formula & system & theory & remark & result \\
\hline
SiH4* dissociation into SiH3* and H* on Si-terminated CoSi2(111) with 5.4 preadsorbed Co atoms per nm² & simulation cell of 1.12 nm² in the surface plane & RPBE//rev-vdW-DF2 & not checked against measurements; an adsorbed state may be short-lived; it may split as it lands & reaction energy relative to isolated adsorbed species, without coadsorbate interactions -0.80 eV \\
near-interface O vacancy complexed with 2 H atoms at o-HfO2(100)/a-SiO2 & 0.7 Å beyond interface 1, inside orthorhombic HfO2 & TASK & one site in one model; one charge is only metastable; the same calculation in HSE06 missed its lab check & position of the -1/-2 level above the valence-band top of orthorhombic HfO2 6.02 eV \\
β-Si3N4(10-10) covered with NH2 (4.5 nm⁻²) and NH (4.5 nm⁻²) & band of the free N-H stretch of hydrogen-bonded NH2 bonded to Hf and Si (one mode per cell) at the reacting site after the step N-H* + Hf(NMe2)4 → N-Hf(NMe2)3* + HNMe2, lateral cell size 1.3 nm² & rev-vdW-DF2 & the product may have lower forms & ⟨d⟩ of the stretching bonds 1.029 Å \\
gas-phase protolysis TaH3Cp2 + HCl → TaH3CpCl + CpH & - & PBE0-D3(BJ)//ωB97X-D3(BJ) & the same calculation in ωB97M-V missed its lab check on activation energies & activation enthalpy at 298 K relative to the separated reactants on the singlet surface 155.3 kJ mol⁻¹ \\
Si-N cleavage reaction in the SiN_x wet etch by aqueous HF (model cluster Si(OH)3-NHSi(NH2)3) & 3 additional explicit water molecules, 1 M etchant, associative mechanism & ωB97M-V/SMD//B3LYP-D4 & this method missed its lab check; the change with temperature is unreliable; ωB97M-V's Si-N barriers are far below those from measured etch rates & activation free energy at 80 °C (largest rise from the reactants or any earlier minimum) 44.8 kJ mol⁻¹; common logarithm of the transition-state theory (TST) rate per bond per second in 1 molar etchant at 80 °C 6.2 \\
Al(CH3CH(CH2)CH3)3 adsorbed on Al-terminated θ-CuAl2(001) precovered with 2.7 (Cp) per nm² & simulation cell of 1.83 nm² in the surface plane & r2SCAN+rVV10//rev-vdW-DF2 & the same calculation in rev-vdW-DF2 missed its lab check on clean surfaces & binding energy to the surface (negative if bound) -1.34 eV \\
OH-terminated m-ZrO2(-111) (4.5 bridging OH nm⁻²) & surface O atom (bonded to H and Zr, and to Ti of the adsorbate; 0.9 Å above the adsorbate-free surface's top heavy atom) beside intact adsorbed TiCl4, adsorbate coverage of 0.75 per nm² & HSE06 ΔSCF on r2SCAN+rVV10 geometries & its lab check passed, but had no case like this; a bond of the surface opens & O 1s core ionization energy (relative to the vacuum level of the surface with no adsorbate, calibrated using one experimental peak) 536.47 eV; O 1s binding energy shift relative to the substrate peak 1.84 eV \\
Si-C scission in SiF3-CH2SiH3 by 2HF in water (SiC or SiCO cluster model) & 3 more waters included explicitly, 1 mol dm⁻³ etchant with its components already associated, proceeds associatively & B3LYP-D4/C-PCM & this method missed its lab check & Gibbs free energy rise ΔG (25 °C, between the two barrier-defining points of ωB97M-V) 155.2 kJ mol⁻¹ \\
the reaction MoCl4* → MoCl3* + Cl* on Si-terminated Mo5Si3(110) & - & harmonic transition-state theory on r2SCAN+rVV10//rev-vdW-DF2 & the same calculation in rev-vdW-DF2 missed its lab check on barriers; the path may not begin at the reactant's pose; it probably has a faster way to split & log10 of the site-normalized backward rate constant in s⁻¹ at unit coverages, 300 °C 0.0; common logarithm of the reaction probability per molecule striking the surface from the gas at 300 °C 0.0 \\
4H-silicon carbide & complex of a vanadium-for-Si substitution and a P-for-C substitution, 4H polytype, charge 0, spin 1, on the quasi-cubic site of C and the quasi-cubic site of Si, about C3v symmetry, nucleus: Si with 4 C at 1.84 to 1.90 Å, 3.17 Å from the atom with the most spin, mean of 6 alike & HSE & the isotropic part lacks core polarization & A_iso(²⁹Si) -6.27 MHz; axial component b of the ²⁹Si hyperfine tensor (A∥ = a + 2b) -0.58 MHz \\
amorphous In-Ga-Zn oxide (In:Ga:Zn = 2:1:2) & H atom (neighbours In at 1.81 Å (which has 4 O), Zn at 1.90 Å (4 O); nearest O at 2.53 and 2.61 Å) at interstitial H (charge -1; as H on metal; nearest metals In at 1.8 Å, Zn at 1.9 Å, Ga at 2.7 Å, Zn at 2.8 Å and In at 3.6 Å) & r²SCAN & such values missed their lab check, which had only other elements; a learned potential made the glass; usually not the lowest form at this charge; includes a lasting rearrangement of the glass & electric quadrupole coupling constant C_Q of the ²H nucleus 0.048 MHz; EFG tensor asymmetry 0.30 \\
amorphous In-Ga-Zn oxide (In:Ga:Zn = 3:2:1) & O atom (neighbours Ga at 1.90 Å (which has 5 O), Zn at 1.99 Å (5 O), In at 2.10 Å (6 O); 2.47 Å from the defect) at an O vacancy (charge 0; the missing O was bonded to 1 In and 2 Ga; nearest metals Ga at 1.5 Å, Ga at 1.7 Å, In at 2.7 Å, Ga at 3.3 Å and Zn at 3.6 Å) & HSE06 on r2SCAN geometries & such values missed their lab check; a learned potential made the glass & oxygen-17 quadrupolar coupling C_Q 5.51 MHz; EFG tensor asymmetry 0.10 \\